First-principles data

near-interface C dangling bond (3 × Si back bonds) with NH2 added, SiO2 on polar 4H-SiC faces, 1.0 Å from the SiO2/4H-SiC(000-1) C-face interface (interface 2), on the 4H-SiC side | HSE06 hybrid DFT (remark: one site in one model; shallow levels aren't counted; a lower structure may be missing; its depth differs with its charge) | equilibrium charge state for EF = E_VBM of 4H-SiC 1 e | lowest-formation-energy charge state at the 4H-SiC conduction band minimum 0.00 e